| Compound | Case | Functional | Remark | Charge state with the lowest formation energy [e] |
|---|---|---|---|---|
| an extra K atom in amorphous Si4O5N2 | Fermi level at mid-gap | HSE06 on r²SCAN geometries | not checked against measurements; a learned potential made the glass | 1 |